Calculated properties

We ran optB88-vdW//rev-vdW-DF2 on the reaction Ru(EtCp)* + O* → Ru(cyclo[C(CHCH3)CHCHCHCH])* + OH* on Ru(10-11) (remark: the same calculation in rev-vdW-DF2 missed its lab check; the barrier may be too low, as DFT didn't follow the whole path) and found that its activation barrier from the separately adsorbed reactants is 1.46 eV.